Computed values

hybrid DFT (HSE06) run on CuSbSe (space group No. 31) finished: calculated band gap E_g = 0.0 eV
hybrid DFT (HSE06) run on LiHoW2O8 (space group No. 13) (remark: 4f levels left out) finished: calculated band gap E_g = 5.1 eV